DFT results

r2SCAN predicts that a Zn atom (bonded to 3 O; to 4 O without the defect; 2.29 Å from the defect) at an O vacancy holding two H (charge 0; as two H on metals; the missing O was bonded to 4 Zn; nearest metals Zn at 1.7 Å, Zn at 2.0 Å, Zn at 2.1 Å, Zn at 2.6 Å and In at 3.1 Å) in amorphous In-Zn oxide (In:Zn = 1:5) (remark: such values missed their lab check; a learned potential made the glass) has a quadrupole coupling C_Q of ⁶⁷Zn of 49.1 MHz and a field-gradient asymmetry η of 0.36. r2SCAN predicts that a Zn atom (bonded to 4 O at 1.90 to 2.14 Å) in amorphous gallium-zinc oxide (1:5 Ga:Zn) (undefected host, quenched structure no. 6) (remark: such values missed their lab check; a learned potential made the glass) has a quadrupole coupling C_Q of ⁶⁷Zn of 24.9 MHz and a field-gradient asymmetry η of 0.11.